First-principles data

Calculations on N-doped Si<sub>3</sub>Ge (P-4m2, 0.694% of Si sites substituted, 2.5×10²⁰ cm⁻³) (ordered-alloy host, neutral dopant superlattice, 4 Si nearest neighbors, lattice fixed at the undoped r2SCAN value, C<sub>s</sub> site, without SOC) with TASK on r2SCAN geometries (remark: not checked against measurements) yield a valence-band shift ΔE<sub>v</sub> relative to the undoped crystal, aligned at the host cores of -0.009 eV, a VBM spectral weight of 95 %, a projection of the VBM state onto N of 0.6 %, an energy of the minority-spin valence band edge relative to the majority-spin edge of -0.012 eV, a ΔE<sub>C</sub> on doping (host-core aligned) of 0.008 eV and a Bloch spectral weight of the CB edge of 99 %. Calculations on GaSb (F-43m) with C on 6.25% of the Ga sites (1.1×10²¹ cm⁻³) (periodic array of neutral dopants, at the undoped r2SCAN+rVV10 lattice, no spin-orbit coupling) with HSE06 on r2SCAN geometries (remark: not checked against measurements; its carriers are neither clearly free nor bound) yield a valence-band shift ΔE<sub>v</sub> relative to the undoped crystal, aligned at the host cores of -0.060 eV, a VBM spectral weight of 93 % and a projection of the VBM state onto C of 1.3 %. Calculations on Mn-substituted ZnO (P63mc, Zn-site dopant fraction 2.78%, dopant concentration 1.2×10²¹ cm⁻³) (periodic neutral impurities, r2SCAN lattice of the undoped host, spin-orbit coupling neglected) with r2SCAN (remark: not checked against measurements) yield a valence-band shift ΔE<sub>v</sub> relative to the undoped crystal, aligned at the host cores of -0.054 eV, a VBM spectral weight of 82 %, a projection of the VBM state onto Mn of 1.6 %, an energy of the minority-spin valence band edge relative to the majority-spin edge of 0.046 eV, a ΔE<sub>C</sub> on doping (host-core aligned) of 0.032 eV and a Bloch spectral weight of the CB edge of 99 %. Calculations on BAs (space group F-43m) doped with Te to 1.1×10²¹ cm⁻³ (3.12% substitution of As) (periodic neutral impurities, r2SCAN lattice of the undoped host, spin-orbit coupling neglected) with r2SCAN (remark: not checked against measurements) yield a valence-band shift ΔE<sub>v</sub> relative to the undoped crystal, aligned at the host cores of -0.054 eV, a VBM spectral weight of 100 %, a projection of the VBM state onto Te of 2.0 %, a ΔE<sub>C</sub> on doping (host-core aligned) of -0.096 eV, a Bloch spectral weight of the CB edge of 99 % and a fraction of the conduction band edge state on tellurium of 6.8 %.